{"formula": "W2Be3Si", "sg": "P63/mmc", "xc": "r2SCAN meta-GGA", "theoretical density [g/cm^3]": 10.74, "energy relative to competing phases [meV/atom]": 24, "E_coh [eV/atom]": 5.63, "total density of states (TDOS) at E_F [per eV per atom]": 0.26}
{"formula": "Ti4Ag4SiC2", "sg": "P6_3/mmc", "case": "non-spin-polarized", "xc": "r2SCAN meta-GGA", "E_f [eV/atom]": -0.51}
{"formula": "Zr2Mo2C3(101)", "sg": "C2/m", "xc": "r2SCAN meta-GGA", "surface energy γ [J m⁻²]": 2.22}
{"formula": "Rh3In5Te2", "sg": "I-43m", "xc": "DFT (PBEsol)", "incompressibility [GPa]": 106}
{"formula": "CsGa4O(OH)3F8(20-1)", "sg": "Cm", "xc": "r2SCAN meta-GGA", "surface energy γ [J m⁻²]": 0.55}
{"formula": "LiNi3O6", "sg": "C2/m", "xc": "r2SCAN meta-GGA", "remark": "the magnetic order is undecided", "largest local moment [μB]": 0.82, "volume magnetization μ_0M [T]": 0.00, "magnetic energy difference ΔE = E_other − E_FM (lowest-energy other order) [meV per magnetic atom]": 0.0}
{"formula": "Ca15Mg6Sb4As2S12", "sg": "C2/m", "case": "neutral S vacancy, S-rich", "xc": "r²SCAN+rVV10", "E_form [eV]": 5.37}
{"formula": "cuprite dicopper oxide", "xc": "r²SCAN+U+rVV10", "theoretical density [g/cm^3]": 6.20, "energy relative to competing phases [meV/atom]": -19, "lab value": "density 6106 kg/m³ (cuprite)"}
{"formula": "TbYSb2(10-14)", "sg": "R-3m", "xc": "r²SCAN+rVV10", "work function [eV]": 4.15}
{"formula": "Nb3Te2Br4", "sg": "P-1", "xc": "r²SCAN+D4", "incompressibility [GPa]": 29}
{"formula": "ZnBeTe2", "sg": "I-42d", "xc": "r²SCANh", "calculated band gap [eV]": 2.88}
{"formula": "Pd16BeBi7", "sg": "P-1", "xc": "DFT (PBEsol)", "net magnetic moment μ [μB per atom]": 0.00}
{"formula": "TiSn5O12", "sg": "P2/c", "case": "gap: HSE06, wavelength: 589, thickness: 500", "xc": "r²SCAN+rVV10", "calculated Kane energy parameter of the lowest vertical band-to-band transition [eV]": 0.68}
{"formula": "BaSr4O5", "sg": "R-3m", "xc": "r²SCAN+rVV10", "shear elastic modulus [GPa]": 50, "modulus of elasticity [GPa]": 126}
{"formula": "Ho6AsP4", "sg": "Cmcm", "xc": "r2SCAN meta-GGA", "shear elastic modulus [GPa]": 50, "modulus of elasticity [GPa]": 124}
{"formula": "GdIn12Al3F24", "sg": "Fmmm", "xc": "r2SCAN meta-GGA", "E_f [eV/atom]": -2.62}